At the G0W0 from r2SCAN level, La2Ga3AlN6 (space group P1) (start: r²SCAN) shows a lowest direct QP gap from one-shot GW starting from r2SCAN of 3.18 eV and an offset of the smallest direct gap above the band gap in G0W0 starting from r2SCAN of 0.32 eV.

According to G0W0 from r2SCAN, K2PtH4 (space group P4/mmm) has a lowest direct QP gap from one-shot GW starting from r2SCAN of 3.29 eV and an offset of the smallest direct gap above the band gap in G0W0 starting from r2SCAN of 0.00 eV.

At the G0W0 from r2SCAN level, cubic La2O3 (space group Ia-3) (start: r²SCAN) shows a lowest direct QP gap from one-shot GW starting from r2SCAN of 5.65 eV and an offset of the smallest direct gap above the band gap in G0W0 starting from r2SCAN of 0.18 eV. Experiment gives La2O3 (C-form, Ia-3) an optical gap of 5.6 eV (film, onset of strong absorption, UV absorption edge).

According to G0W0 from r2SCAN, Na2PtH4 (space group I4/mmm) has a lowest direct QP gap from one-shot GW starting from r2SCAN of 4.48 eV and an offset of the smallest direct gap above the band gap in G0W0 starting from r2SCAN of 0.02 eV.

According to G0W0 from r2SCAN, CsLiS (space group P4/nmm) has a lowest direct QP gap from one-shot GW starting from r2SCAN of 4.49 eV and an offset of the smallest direct gap above the band gap in G0W0 starting from r2SCAN of 0.00 eV.

According to G0W0 from r2SCAN, KGeTaO5 (space group C2/c) has a lowest direct QP gap from one-shot GW starting from r2SCAN of 5.80 eV and an offset of the smallest direct gap above the band gap in G0W0 starting from r2SCAN of 0.13 eV.

According to G0W0 from r2SCAN, BeSiS3 (space group Pmna) has a lowest direct QP gap from one-shot GW starting from r2SCAN of 4.72 eV and an offset of the smallest direct gap above the band gap in G0W0 starting from r2SCAN of 0.77 eV.

At the G0W0 from r2SCAN level, potassium orthostannate (space group P-1) shows a lowest direct QP gap from one-shot GW starting from r2SCAN of 5.10 eV and an offset of the smallest direct gap above the band gap in G0W0 starting from r2SCAN of 0.08 eV.